Q: What does PBEsol ΔSCF on HSE06 geometries give for an O atom (bonded to 2 Ga at 1.83 to 1.91 Å and 1 Zn at 2.08 Å; 1.0 Å into the amorphous InGaZnO4 from the interface) in a stack of a-Al2O3 on a-InGaZnO4 (remark: atoms' shifts narrowly missed their lab check; one small model of the interface)?
A: The O 1s core-electron binding energy shift (ΔCEBE), with the a-InGaZnO4 interior average set to zero is 0.39 eV, the initial-state component of the oxygen 1s chemical shift from the mean peak position inside the amorphous InGaZnO4 is 0.04 eV and the O 1s binding-energy shift due to final-state effects (reference: average line inside the amorphous InGaZnO4 film) is 0.35 eV.

Task: estimate the HSE06 ΔSCF result for an O atom (bonded to 1 Ga at 1.84 Å, 2 Zn at 2.00 to 2.05 Å and 1 In at 2.16 Å; 3.6 Å into the amorphous InGa3Zn2O8 from the interface) in a stack of a-HfO2 on a-InGa3Zn2O8 (remark: atoms' shifts narrowly missed their lab check; one small model of the interface).
Answer: O 1s core-electron binding energy shift (ΔCEBE), with the a-InGa3Zn2O8 interior average set to zero -0.37 eV

Q: What does PBEsol ΔSCF on r²SCAN+rVV10 geometries give for an O atom (bonded to 2 Al and Ni of the surface) of reacted N2O (split into N2 (on Ni) and O (on Al and Ni)) on bare NiAl(110) (coverage 1.08 per nm²) (remark: not checked against measurements; other products may be lower)?
A: The O 1s binding energy shift relative to O bonded to N in gas-phase N2O (work function of the adsorbate-free surface added) is -7.02 eV.

Task: estimate the HSE06 ΔSCF on r²SCAN+rVV10 geometries result for an O atom (in Cl2HHfO; bonded to H and Hf; accepting an H bond from O) of the adsorbed product of the step O-HfCl3* + H2O → O-HfCl2(OH)* + HCl (earlier: HfCl4 binds at O-H and loses Cl as HCl) on amorphous Ta2O5 with 4.7 OH groups/nm² (at a coverage of 0.79/nm²) (remark: not checked against measurements; one small patch, and a learned potential made the glass; the surface is metastable, as it has a lower form; the product may have lower forms).
Answer: shift in O 1s core ionisation energy relative to oxygen attached to 2 H in H2O gas -3.75 eV